With r²SCAN, we obtain for rhombohedral CsPt3Pb3Bi (space group R-3m) a total magnetic moment per atom of 0.00 Bohr magnetons per atom.

With r²SCAN, we obtain for ThIr (space group Pnma) a total magnetic moment per atom of 0.00 Bohr magnetons per atom.

With r²SCAN+rVV10, we obtain for tetragonal LiTlCl4 (space group I-4) a total magnetic moment per atom of 0.00 Bohr magnetons per atom.

With r²SCAN+rVV10, we obtain for BaCrO3 (space group P4/mmm) a total magnetic moment per atom of 0.00 Bohr magnetons per atom.

Calculations on monoclinic lutetium borate (space group C2/m) with r²SCAN yield a total magnetic moment per atom of 0.00 Bohr magnetons per atom.

Calculations on tetragonal Sc2Co2In (space group P4/mbm) with r²SCAN (remark: the magnetic order is undecided) yield a total magnetic moment per atom of 0.37 Bohr magnetons per atom.

With HSE06+D3, we obtain for wurtzite cadmium sulphide a total magnetic moment per atom of 0.00 Bohr magnetons per atom.

With r²SCAN, we obtain for monoclinic CaCdSi2O6 (space group C2/c) a total magnetic moment per atom of 0.00 Bohr magnetons per atom.

Calculations on tetragonal BaLa2ZnO5 (space group I4/mcm) with r²SCAN yield a total magnetic moment per atom of 0.00 Bohr magnetons per atom.

Calculations on m-silver dimolybdate with r²SCAN yield a total magnetic moment per atom of 0.00 Bohr magnetons per atom.

With r²SCAN, we obtain for α-BaCu2S2 a total magnetic moment per atom of 0.00 Bohr magnetons per atom.

With r²SCAN+rVV10, we obtain for orthorhombic CaPbCu2Te3 (space group Pnma) a total magnetic moment per atom of 0.00 Bohr magnetons per atom.

With PBE0, we obtain for rhombohedral B3AsP2 (space group R3m) a total magnetic moment per atom of 0.00 Bohr magnetons per atom.

With r²SCAN, we obtain for trigonal copper monosulfide (space group P-3m1) a total magnetic moment per atom of 0.00 Bohr magnetons per atom.

Calculations on rhombohedral sodium aluminum fluoride (space group R3) with GGA-PBEsol yield a total magnetic moment per atom of 0.00 Bohr magnetons per atom.

With r²SCAN, we obtain for cubic Sr2La2Sb3 (space group I213) a total magnetic moment per atom of 0.14 Bohr magnetons per atom.

Calculations on monoclinic TaVH2 (space group P2/m) with r²SCAN yield a total magnetic moment per atom of 0.00 Bohr magnetons per atom.

Calculations on orthorhombic gallium arsenate (space group C2221) with HSE yield a total magnetic moment per atom of 0.00 Bohr magnetons per atom.

With r²SCAN, we obtain for Li4BN2(N3) (space group P2/m) a total magnetic moment per atom of 0.00 Bohr magnetons per atom.

With GGA-PBE, we obtain for trigonal zirconium dibromide (space group P-3m1) a total magnetic moment per atom of 0.00 Bohr magnetons per atom.

Calculations on hexagonal NaAg2Bi (space group P6/mmm) with r²SCAN yield a total magnetic moment per atom of 0.00 Bohr magnetons per atom.

With r²SCAN+rVV10, we obtain for tetragonal KCuTe2 (space group P4/nmm) a total magnetic moment per atom of 0.00 Bohr magnetons per atom.

With r²SCAN, we obtain for antiperovskite Ti3InN a total magnetic moment per atom of 0.00 Bohr magnetons per atom.

With r²SCAN+rVV10, we obtain for orthorhombic barium selenide (space group Cmcm) a total magnetic moment per atom of 0.00 Bohr magnetons per atom.